DFT results

compound & system & functional & remark & quadrupole coupling C_Q of ¹⁷O [MHz] & field-gradient asymmetry η \\
\hline
amorphous InGaZnO4 of low density (5.24 g/cm³) & O atom (bonded to 1 In, 1 Ga and 1 Zn at 1.81 to 2.04 Å), defect-free, quenched sample 5 & r2SCAN & such values missed their lab check; a learned potential made the glass & 5.43 & 0.71 \\